DFT results

formula, symmetry, theory, result
monoclinic Rb3Pa2UN6, C2/m, r²SCAN, saturation magnetic polarisation J_s 0.052 T
monoclinic InPu2F8, Cm, r²SCAN, saturation magnetic polarisation J_s 0.61 T; electron spin polarisation at ε_F 100 %
V3O4F2, P1, r2SCAN+U, saturation magnetic polarisation J_s 0.61 T
Fe2Ni3Pd3, Pmmm, r²SCAN, saturation magnetic polarisation J_s 1.15 T; electron spin polarisation at ε_F -54 %
orthorhombic Bi2CuIrO8, Cmmm, r2SCAN+U, saturation magnetic polarisation J_s 0.17 T; electron spin polarisation at ε_F -75 %
tetragonal SrAcNiO4, I4mm, r2SCAN+U, saturation magnetic polarisation J_s 0.12 T; electron spin polarisation at ε_F 100 %
FrEu2Cr2F11, I4/mmm, r2SCAN+U, saturation magnetic polarisation J_s 0.35 T; electron spin polarisation at ε_F 32 %
orthorhombic YCr2Mn10, Cmcm, r²SCAN, saturation magnetic polarisation J_s 0.87 T; electron spin polarisation at ε_F 10 %